Pb2ZrTiO6 in P4mm, #99, neutral O vacancy defect (VO) (next to 1 Ti), 30 atoms per supercell, pure elements as reference; MACE-MPA-0 (machine-learned potential); formation energy: 4.6 eV
LaPt4In in I-4m2, #119, neutral In vacancy defect (VIn), in-plane strain: +1% biaxial, plane: (001), cell size: 24 atoms, μ_i = μ_i(pure element); PBEsol; formation energy: 1.0 eV
MnGa4 in Im-3m, #229, neutral Ga-on-Mn antisite defect (GaMn), Mn-rich environment, 30 atoms per supercell; MACE-MPA-0 (machine-learned potential); formation energy: 3.3 eV
SiC in R3m, #160, neutral C vacancy defect (VC), (111) biaxial strain ε = +2%, 54-atom cell, C-rich limit; MACE-MPA-0+D3(BJ) (machine-learned potential); formation energy: 3.3 eV